{"formula": "InGaP2(11-20) slab", "sg": "P3m1", "case": "6.1 Å film", "xc": "DFT (PBE)", "ionization energy [eV]": 5.52}